Crystal, Symmetry, Case, Functional, Remark, Result
ZrSi2, Cmcm, "free-standing 1.83 nm thick (001) film, 10 atomic layers", r2SCAN, this method missed its lab check on elements' work functions, work function Φ 4.38 eV
fluorine-terminated m-ZrO2(-111) with a F surface density of 18.0 nm⁻², -, "ligand transfer F* + SiBr4 → Br* + SiFBr3, which hands Br to a top Zr atom (originally bonded to 5 F and 3 O), 1.33 nm² cell", r²SCAN+rVV10, "not checked against measurements; the starting site has a lower form; the surface is metastable, as it has a lower form", "binding energy of the reactant on the surface before reaction (negative if bound) -0.51 eV; reaction energy from the separated reactants to the adsorbed products, before desorption -0.19 eV; ΔE_rxn (separated reactants → separated products, lowest-energy surface configuration found) -0.13 eV"
the reaction SiClI2* → SiI2* + Cl* on Si-terminated C49-TiSi2(021) (axes a < c < b), -, -, harmonic transition-state theory on RPBE//rev-vdW-DF2, the surface itself rearranges; an adsorbate has partly split, log10 of the forward rate constant in s⁻¹ at 200 °C 6.6; log10 of the forward rate constant in s⁻¹ at 300 °C 7.8; log10 of the forward rate constant in s⁻¹ at 400 °C 8.6
wurtzite AlN, P63mc, "Na on Al's site, net spin 3 μB at charge +1 and 2 μB at charge 0", r2SCAN, the spin is unsure; such values missed their lab check, "Franck–Condon energy EFC in final charge state +1, from the ground-state geometry of initial charge state 0 0.44 eV; SHR in charge state +1, from the geometry of charge state 0 6.5; effective phonon energy at charge +1, +1/0 configuration coordinate 52 meV; Franck–Condon energy EFC in final charge state 0, from the ground-state geometry of initial charge state +1 0.41 eV; SHR in charge state 0, from the geometry of charge state +1 5.6; effective phonon energy at charge 0, +1/0 configuration coordinate 55 meV"
amorphous In-Ga-O with In:Ga = 1:5, -, "O atom (bonded to 3 Ga; to 1 In and 3 Ga without the defect; 3.42 Å from the defect) at an O vacancy with two H 4.2 and 7.2 Å away (charge +2; as one H on metal and a hydroxyl; the missing O was bonded to 3 Ga; the metals nearest to the vacant site are Ga at 1.9 Å, Ga at 2.2 Å, Ga at 2.3 Å, Ga at 3.0 Å and Ga at 3.0 Å)", LAK on r²SCAN geometries, such values missed their lab check; a learned potential made the glass, ¹⁷O quadrupole coupling constant (C_Q) 4.53 MHz
layer of (001)-oriented m-HfO2 with an amorphous SiO2 underlayer, -, added Y atom (bonded to 6 O at 2.06 to 2.87 Å; 0.9 Å into the monoclinic HfO2 from the interface) at Y on Hf's site (charge -1; 0.9 Å into the monoclinic HfO2 from the interface) in a stack, r²SCAN ΔSCF on HSE06 geometries, atoms' shifts narrowly missed their lab check; one small model of the interface, "difference of the Y 3d binding energy from that of gaseous YF3 (the solid's counted from the valence band maximum of monoclinic HfO2, and the gas's from the vacuum level) -11.13 eV"
(2×2)-O_fcc/Ir(111) at θ_O = 0.25, -, "Si atom (in C2H6ClSi; bonded to 2 C and Cl, and to O of the surface) of reacted SiMe2Cl2 (split into C2H6ClSi (on Ir and O) and Cl (on Ir)), coverage 0.98 per nm²", r²SCAN ΔSCF on r²SCAN+rVV10 geometries, "its lab check passed, but had no case like this; other products may be lower", "Si 2p3/2 binding energy (referenced to the Fermi level, calibrated to one measured line) 100.65 eV"
the reactant complex of the gas-phase oxidative addition Ru(cymene) + HBr → RuH(cymene)Br, -, triplet; cymene: p-cymene, ωB97X-D3(BJ) (ωB97X-V for some structures), -, "ΔS(298 K, 1 bar) relative to separated reactants -129.2 J/(mol K)"
amorphous In-Zn-O with In:Zn = 1:1, -, "O atom (of a hydroxyl; neighbours Zn at 1.90 Å (which has 4 O), Zn at 2.03 Å (4 O), In at 2.35 Å (5 O); H at 1.002 Å; 1.0 Å from the defect) at interstitial H (charge +1; as a hydroxyl; nearest metals Zn at 2.5 Å, Zn at 2.5 Å, In at 2.7 Å, In at 3.0 Å and In at 3.0 Å), 1 eV broadening, energy scale calibrated to ZnO's measured peak", r²SCAN with half a core hole, such values missed their lab check; a learned potential made the glass, O K-edge XANES onset energy at σ = 0.25 Mb 533.66 eV; normalized first moment of the O K-edge XAS spectrum over 528–548 eV 540.20 eV; O K-edge XAS peak position (1st of 3 peaks) 535.7 eV; O K-edge photoabsorption peak location (no. 2 of 3) 539.0 eV; O K-edge XAS peak energy E_peak (3rd of 3) 540.7 eV
silicon-rich amorphous SiN:H containing 13 at.% hydrogen (modeled as Si52N56H16), -, "reaction Si-N + HBr → Si-Br + H-N of one molecule with one Si-N bond, at one 1.75 Å bond picked as typical, with the attacked Si bonded to 1 H and 3 N, and the leaving N to 3 Si at angles of 108° and 133° to the bond, at the transition state", r²SCAN+rVV10, the glass is a bond-switching model; the highest of 2 saddles, Bader charge on the attacked Si atom 2.98 e; leaving N Bader charge -2.11 e; atoms-in-molecules (AIM) net charge of the molecule's bromine -0.45 e; Bader charge of the transferred hydrogen 0.32 e
Br/Si(111) at a coverage of one Br on every top-layer Si atom, -, "etch step (*Si)3SiBr + H2O(g) → (*Si)2SiBr(OH) + *SiH (H2O breaking the Si-Si back bond), 1.15 nm² cell", r²SCAN+rVV10, this method missed its lab check on barriers; a higher saddle may lie on the way, activation energy from the adsorbed state 2.77 eV; overall energy barrier (largest rise from any state to a later one) 2.77 eV
hydroxylated α-Al2O3(0001) surface with 15.3 bridging OH groups per nm², -, "band of the symmetric Si-O stretch of O bonded to C and Si (the lower in wavenumber of 2 such; one mode per cell) at the reacting site after the step O-H* + SiPh(OMe)3 → O-SiPh(OMe)2* + MeOH, 1.4 nm² cell", rev-vdW-DF2, not checked against measurements; the product may have lower forms, per-cell infrared absorption intensity for light polarized normal to the surface 0.7 km/mol
InF3(01-12), -, "ligand transfer F* + Ga(NMe2)3 → NMe2* + GaF(NMe2)2, which hands NMe2 to a top In atom (originally bonded to 6 F), 1.17 nm² cell", RPBE//r²SCAN+rVV10, not checked against measurements; a structure isn't fully relaxed; its electronic state is in doubt; the product has a lower form, "energy change of reaction, separated reactants to products after desorption 0.92 eV; desorption energy of the product molecule 1.29 eV"
amorphous In-Ga-O with In:Ga = 1:1, -, "O atom (bonded to 2 In and 1 Ga; 2.72 Å from the defect) at an O vacancy (charge +2; the missing O was bonded to 1 In and 2 Ga; nearest metals Ga at 1.8 Å, In at 1.9 Å, Ga at 2.9 Å, Ga at 3.2 Å and In at 3.7 Å)", r2SCAN, "not checked against measurements; a learned potential made the glass; without the cell's charged background, about 0.2 eV higher per unit of positive charge; with the core hole its sign may differ", "O 1s binding energy shift in the initial-state approximation, relative to the O mean in the pristine film -0.06 eV; initial-state oxygen 1s core-electron binding energy minus that of the same atom without the defect 0.14 eV"
InGaZnO4 quenched into the amorphous state at 3 K ps⁻¹, -, "O atom (bonded to 2 Ga and 1 Zn; to 2 Ga and 2 Zn without the defect; 2.65 Å from the defect) at an O vacancy with one H 2.1 Å away (charge -1; as H on metal; the missing O was bonded to 2 In, 1 Ga and 1 Zn; the metals nearest to the vacant site are In at 1.3 Å, In at 2.1 Å, Ga at 2.3 Å, Zn at 2.7 Å and Ga at 3.4 Å)", r2SCAN, "such values missed their lab check; a learned potential made the glass; metals trap two of the electrons, and in HSE06 such forms are almost never as stable as charge +1", ¹⁷O quadrupole coupling constant (C_Q) 4.68 MHz; electric-field-gradient (EFG) asymmetry η 0.34
α-cristobalite SiO2(101) with 4.9 single silanols per nm², -, "band of the symmetric N-C stretch of CH3 bonded to N (2 modes per cell) at the reacting site after the step O-H* + Mo(NMe2)4 → O-Mo(NMe2)3* + HNMe2, 1.6 nm² cell", r²SCAN+rVV10, the product may have lower forms, mean bond length ⟨r⟩ of the stretching bonds 1.462 Å; Cartesian force constant of the bonded pair projected onto the bond axis 17.6 eV/Å²; contribution of the assigned motion to the band 69 %
"O-covered GaAs(110) at a coverage of 17.7 O atoms/nm², starting from the clean surface", -, "reaction H2O(g) → O(surface) + H2(g), 1.35 nm² cell", RPBE//r²SCAN+rVV10, "r2SCAN+rVV10 missed its lab check on metals; a rebuilt layer, which a real surface needn't reach", ΔEr averaged over coverage from 0 to this value 0.38 eV
Rh(EtCp)(cod) adsorbed on Rh(111) precovered with 5.7 NH per nm², -, "1.57 nm² cell, cod: 1,5-cyclooctadiene", r²SCAN+rVV10//rev-vdW-DF2, the same calculation in rev-vdW-DF2 missed its lab check on clean surfaces; the slab's lower magnetic state isn't used; it binds differently on the clean surface, adsorption energy relative to that on the clean surface (positive = destabilized) 0.70 eV
B1 MgO, -, "N at the O position (N_O), net spin 0 μB at charge +3 and 1 μB at charge +2", r2SCAN, "it has rearranged away from the named sites; the spin is unsure; one charge is never the lowest (negative U); the carrier changes its orbital on the way; one vibration describes it poorly; one charge would lose its carrier to a band; such barriers missed their lab check, and real ones can be far lower", "classical h⁺ capture barrier (CCD curve crossing, q_initial = +2) 1.31 eV"
the gas-phase protolysis VCl4 + CH3OH → V(CH3O)Cl3 + HCl, -, -, PW6B95-D3(BJ)//ωB97X-D3(BJ), the same calculation in ωB97M-V missed its lab check on transition metals' reaction enthalpies, enthalpy of reaction at 298 K -18.2 kJ/mol
ScN, "Fm-3m, no. 225", "in tension along [100], other stresses relaxed", r2SCAN, past the first instability in r2SCAN, d_min(Sc–N) at peak stress (neighbor pairs of the unstrained lattice) 2.19 Å; d_max(Sc–N) at peak stress over pairs that are neighbors at zero strain 2.70 Å
V_O–NH complex near the o-Hf0.5Zr0.5O2(100)/a-SiO2 interface, -, 0.3 Å into the orthorhombic Hf0.5Zr0.5O2 from interface 1, r2SCAN, one site in one model; one charge is only metastable; the passivant doesn't stay bonded at the defect; includes a wider rearrangement of the stack; its depth differs with its charge; the same calculation in HSE06 missed its lab check, thermodynamic transition level (+6/+5) with respect to the valence band maximum of orthorhombic Hf0.5Zr0.5O2 -0.14 eV
gaseous TaF4(NH2), -, name: amidotetrafluorotantalum, binary-encounter-Bethe (BEB) theory on G0W0 levels//ωB97X-D3(BJ), not checked against measurements, total electron ionization (EI) cross-section maximum 11.0 Å²; electron energy at the ionization cross section maximum 106 eV
IrO2, "P42/mnm, no. 136", "Zn at the Ir position (Zn_Ir), rich limits set by the pure elements or spontaneous vacancies, ignoring other compounds", RPBE on r²SCAN geometries, not checked against measurements, "solution energy of Zn under Ir-rich conditions, relative to bulk Zn -1.20 eV; solution energy of Zn under O-rich conditions, relative to bulk Zn -3.02 eV"
gas-phase dissociation La(OH)(OEt)2⁺ → La(OH)(OEt)⁺ + OEt, -, -, ωB97M-V//ωB97X-D3(BJ), not checked against measurements; a structure keeps a stray imaginary mode, dissociation energy D_0 1.22 eV
product complex of the gas-phase ligand exchange Mo(CH2CHCH2)Cp(CO)2 + SiCl4 → MoCpCl(CO)2 + SiCl3CH2CHCH2, -, singlet, ωB97X-D3(BJ), -, d(Si–C) for the bond formed by the reaction 1.85 Å; MBO of the Si–C bond that forms in the reaction 1.12
the reaction Ni(PF3)* → Ni* + PF3* on Ni-terminated δ-Ni2Si(100) (axes b < a < c) precovered with 8.6 SiCl per nm², -, 1.05 nm² cell, RPBE//rev-vdW-DF2, "the layer rearranges into a lower form than its reference; the layer has a lower arrangement that the search missed; the layer rearranges into a higher form than its reference, and a lower one may exist", reverse barrier referenced to the products adsorbed separately 1.15 eV
zinc blende AlN with Ca on 4.17% of the cation sites and Sn on 4.17% of the cation sites, -, "stress-free, one quasi-random Al44Ca2Sn2N48 cell", r²SCAN+rVV10, -, effective coordination number of Al 4.0; average length of bonds to Al 1.897 Å; effective coordination number of Sn 4.0; average length of bonds to Sn 2.049 Å; effective coordination number of Ca 4.0; average length of bonds to Ca 2.210 Å
amorphous InGaZnO_x (In/Ga/Zn molar ratio 5/1/6), -, "Zn atom (bonded to 5 O and 1 H; to 5 O without the defect; 1.86 Å from the defect) at interstitial H (charge -1; as H on metal; nearest metals Zn at 1.6 Å, Zn at 1.9 Å, In at 2.0 Å, Zn at 2.2 Å and In at 3.4 Å)", HSE06 on r²SCAN geometries, such values missed their lab check; a learned potential made the glass; usually not the lowest form at this charge, ⁶⁷Zn C_Q 13.1 MHz
"hydroxylated rutile SnO2(110), with 4.7 terminal OH and 4.7 bridging OH per nm²", -, "ordered monolayer of the aminosilane C8H21NSi (O-H* + R-SiMe2(NMe2) → O-SiMe2R* + HNMe2, R = butyl), 2.33 molecules per nm², 1 per cell", r²SCAN+rVV10 on rev-vdW-DF2 geometries, this kind of calculation missed its lab check; sensitive to the slab's thickness; such changes were mostly too negative, "vacuum level shift ΔE_vac on coating, excluding band bending -0.15 eV"
"Pca2_1 ZrO2:(La,Sc) with 3.12% La and 3.12% Sc on the cation sublattice and 1.56% charge-compensating V_O on the O sublattice", -, "stress-free, one quasi-random Zr30LaScO63 cell, single domain, axis 1 the long one and 3 along the polarization as counted from fluorite", PBEsol, not checked against measurements, "piezoelectric coefficient d33 -2.6 pm/V; piezoelectric coefficient d31 -1.7 pm/V; piezoelectric coefficient d32 -3.9 pm/V; piezoelectric coefficient d15 -3.1 pm/V; piezoelectric coefficient d24 9.0 pm/V; d33,f piezo coefficient of a clamped thin film (c-axis direction) -4.40 pm/V"
vacancy on the Ga site near the interface of SiO2 and GaN (1-100), -, "3.4 Å into the GaN from interface 2, at a site bonded to 4 N", r2SCAN, one site in one model; shallow levels aren't counted; the defect moves or rebonds away from this site, "q(EF = E_VBM), GaN 3 e; equilibrium charge state with EF at the conduction band edge of GaN -3 e"